Simulation summary

Compound, Space group, Case, Theory, Remark, Result
cubic ZnAgScY, #216, "(1 1 0) facet, t_film = 9.8 Å", LDA, -, density of states within about 0.2 eV of the Fermi energy 0.923 states/eV per atom
hexagonal SnAgAu₆, #187, "neutral Ag self-interstitial, 24 atoms per supercell", rev-vdW-DF2, -, density of states within about 0.4 eV of the Fermi energy 0.274 states/eV per atom
monoclinic Ga₂Pt₇Ba₃, #12, "Au dopant on a Pt site (6-fold site), 1 of 21 replaced", PBEsol, -, density of states within about 0.4 eV of the Fermi energy 0.387 states/eV per atom
V4Au2CN, P-3m1, "Si substituting for C, 1 in 4", r²SCAN+rVV10, -, energy of substitution 4.18 eV
cubic AlRh₂Mg, #225, "neutral Mg-site vacancy, 32 atoms per supercell", PBEsol, -, density of states within about 0.4 eV of the Fermi energy 0.428 states/eV per atom
orthorhombic PbBa₃O₄, #38, -, rev-vdW-DF2, -, hole effective mass (harmonic mean over directions) 0.378 m0
trigonal MnTlAsI₆, #149, -, PBEsol+DMFT, -, largest local d moment surviving at long times in the paramagnet 4.842 μB; largest instantaneous d-electron local moment 4.858 μB
hexagonal SnAg₂La, #194, -, PBEsol, -, ΔH_f -0.44 eV per atom
orthorhombic In₂Y₃La, #26, "(1 1 0) facet, t_film = 14.0 Å", PBEsol, -, work function Φ 3.52 eV
Ta2VO6, P-31m, -, LDA+U, -, largest atomic spin magnetic moment 2.675 μB
PtSnS₂Se₂, -, "neutral S on the Se site (next to 1 Pt and 2 Sn) in a sheet, 36-atom host supercell, chemical potentials taken from the elemental phases", r2SCAN, -, formation energy E_f -0.19 eV
cubic Zn₃Zr₃N, #227, "Ta dopant on a Zr site, 1 of 12 replaced", OFR2, -, density of states within about 0.4 eV of the Fermi energy 0.632 states/eV per atom
tetragonal GaInNa₂Se₄, #82, "(1 0 0) facet, t_film = 6.7 Å", HSEsol, -, EA 3.87 eV
monoclinic CoMo₂W₂, #8, -, EAM (force field), without LO-TO splitting, top zone-centre optical mode 249 cm⁻¹
rhombohedral BiSbSeTe₂, #160, -, rev-vdW-DF2, -, "theoretical direct gap E_g,dir 0.315 eV"
monoclinic Bi₃ScO₆, #14, "(0 1 0) facet, t_film = 9.2 Å", HSE12s, -, EA 2.81 eV